| Formula | Space group | Case | Method | Remark | Result |
|---|---|---|---|---|---|
| CdS (cadmium sulphide) | P6_3mc, #186 | Fe solute atom at an Cd lattice site near the I2 SF on (0001), net charge +1 e | r²SCAN | - | QTAIM charge of Fe in the site adjacent to the fault plane 1.29 e; d_NN(Fe), site closest to fault plane 2.311 Å; Q_Bader(Fe), far from the fault 1.30 e; d_NN(Fe) far from the fault 2.306 Å |
| ZnSe (zinc selenide) | F-43m, #216 | Zn-site Fe at the (111) ISF, net charge +1 e | r²SCAN | - | QTAIM charge of Fe in the site adjacent to the fault plane 1.13 e; d_NN(Fe), site closest to fault plane 2.42 Å; Q_Bader(Fe), far from the fault 1.12 e; d_NN(Fe) far from the fault 2.417 Å |
| one Fe atom on a free-standing trigonal-prismatic (1H) MoTe2 monolayer lacking one Te atom in the upper face and the Te atom directly beneath it | - | in its adsorbed configuration | r2SCAN+rVV10 | - | Bader partial charge of iron 0.24 e; local magnetic moment on the Fe atom from Hirshfeld partitioning 3.00 μ_B; total magnetic moment 2 μ_B; nearest-neighbor Fe–Mo distance 2.45 Å |
| one Fe atom on a free-standing trigonal-prismatic (1H) TaS2 monolayer lacking one S atom in the upper face and the S atom directly beneath it | - | in its adsorbed configuration | rev-vdW-DF2 | - | Bader partial charge of iron -0.53 e; local magnetic moment on the Fe atom from Hirshfeld partitioning 0.00 μ_B; total magnetic moment 0 μ_B; nearest-neighbor Fe–Ta distance 2.32 Å |
| TiN (titanium nitride) | Fm-3m, #225 | Fe atom occupying a N lattice site (FeN) | r²SCAN | - | partial charge on iron from Bader analysis -1.34 e; local magnetic moment on Fe 0.0 μ_B; Ω_rel 8.5 Å^3; shortest Fe-Ti interatomic distance 2.19 Å |
| RuAl | Pm-3m | Fe on Ru's site | r²SCAN | - | partial charge on iron from Bader analysis -0.15 e; local magnetic moment on Fe 2.77 μ_B; Ω_rel 0.4 Å^3; shortest Fe-Al interatomic distance 2.67 Å; shortest Fe-Ru interatomic distance 2.89 Å |
| gaseous bis(cyclopentadienyl)iron (FeCp2) | - | Fe atom (bonded to 10 C), isolated molecule | r2SCAN on r2SCAN+rVV10 geometries | - | Q_Bader of Fe (ground state) 0.80 e; Q_Bader of Fe (final state, incl. core-hole charge) 0.74 e |
| GaN (gallium nitride) | F-43m, #216 | Ga-site Fe at the (111) ISF, net charge 0 e | r²SCAN | - | QTAIM charge of Fe in the site adjacent to the fault plane 1.54 e; d_NN(Fe), site closest to fault plane 1.961 Å; Q_Bader(Fe), far from the fault 1.52 e; d_NN(Fe) far from the fault 1.964 Å; relaxation volume at a bulk-like site far from the fault plane 0.8 Å^3 |
| AlIr | Pm-3m, #221 | substitutional Fe on the Al sublattice at an anti-phase boundary on (110), 1/2[1-11] shift, after a sideways translation away from the ideal geometry | r²SCAN | - | QTAIM charge of Fe in the site adjacent to the fault plane 0.79 e; d_NN(Fe), site closest to fault plane 2.553 Å; Q_Bader(Fe), far from the fault 0.84 e; d_NN(Fe) far from the fault 2.603 Å; relaxation volume at a bulk-like site far from the fault plane 0.2 Å^3 |
| TiSi2 (titanium disilicide) | Fddd, #70 | Fe_i migration, cell setting with a < b < c | r²SCAN | - | Q_B(Fe, TS) from Bader charge analysis -0.35 e; magnetic moment of Fe at the transition state 2.11 μ_B; relaxation volume at the saddle point 17.2 Å^3; shortest Fe-Si interatomic distance at the saddle point 2.20 Å; shortest Fe-Ti interatomic distance at the saddle point 2.47 Å |
| one Fe atom on a free-standing octahedral (1T) HfSe2 monolayer missing one Se atom from its upper face | - | adsorption minimum, atom coming from beneath the sheet | r2SCAN+rVV10 | - | Bader partial charge of iron 0.10 e; local magnetic moment on the Fe atom from Hirshfeld partitioning 2.35 μ_B; total magnetic moment 2 μ_B; nearest-neighbor Fe–Se distance 2.32 Å; nearest-neighbor Fe–Hf distance 2.73 Å |
| Ag (silver) | Fm-3m, #225 | Fe substituting for Ag at the unstable stacking fault for 1/6[11-2] slip on (111) | r²SCAN | - | QTAIM charge of Fe in the site adjacent to the fault plane 0.50 e; d_NN(Fe), site closest to fault plane 2.794 Å; Q_Bader(Fe), far from the fault 0.50 e; d_NN(Fe) far from the fault 2.864 Å; relaxation volume at a bulk-like site far from the fault plane -3.4 Å^3 |
| Au | Fm-3m | Fe on Au's site at the intrinsic stacking fault on (111) | r²SCAN | an electronic state is unsure | QTAIM charge of Fe in the site adjacent to the fault plane 0.88 e; d_NN(Fe), site closest to fault plane 2.854 Å; Q_Bader(Fe), far from the fault 0.88 e; d_NN(Fe) far from the fault 2.855 Å; relaxation volume at a bulk-like site far from the fault plane -3.5 Å^3 |
| one Fe atom on a free-standing octahedral (1T) HfS2 monolayer missing one S atom from its upper face | - | adatom arriving from the upper side, at its relaxed position | r2SCAN+rVV10 | - | Bader partial charge of iron 0.04 e; local magnetic moment on the Fe atom from Hirshfeld partitioning 2.91 μ_B; total magnetic moment 2 μ_B; nearest-neighbor Fe–S distance 2.33 Å; nearest-neighbor Fe–Hf distance 2.68 Å |
| Ir (iridium) | Fm-3m, #225 | Fe substituting for Ir at the unstable stacking fault for 1/6[11-2] slip on (111) | r²SCAN | - | QTAIM charge of Fe in the site adjacent to the fault plane 0.87 e; d_NN(Fe), site closest to fault plane 2.647 Å; Q_Bader(Fe), far from the fault 0.89 e; d_NN(Fe) far from the fault 2.7 Å; relaxation volume at a bulk-like site far from the fault plane -1.5 Å^3 |
| one Fe atom on free-standing graphene with a divacancy | - | where it lands | r2SCAN+rVV10 | - | Bader partial charge of iron 1.24 e; local magnetic moment on the Fe atom from Hirshfeld partitioning 3.17 μ_B; total magnetic moment 4 μ_B; nearest-neighbor Fe–C distance 1.94 Å |